DFT results

HfO2 (polar orthorhombic Pca2₁) doped with Y on 6.25% of the cation sublattice and charge-balanced by vacancies on 1.56% of O sites, σ = 0, one Hf30Y2O63 SQS supercell, coherent polarization reversal with polar/spacer layer exchange; GGA-PBEsol (remark: the same calculation in r2SCAN+rVV10 missed its lab check; another path to the same state is lower; real films switch at far lower fields); homogeneous-switching coercive field from the path's steepest slope, forward 16.6 MV/cm; Ec,int from the path's maximum slope, backward direction 14.1 MV/cm